DFT-r2SCAN run on As on Ga's site near the interface of Al2O3 on In0.5Ga0.5As(110), 5.0 Å into the In0.5Ga0.5As from interface 2, the lower (110) face of In0.5Ga0.5As against Al2O3, at a site bonded to 4 As (remark: one site in one model; one charge is only metastable; the same calculation in HSE06 missed its lab check) finished: E(+2/+1) − E_V, with E_V of In₀.₅Ga₀.₅As = -0.14 eV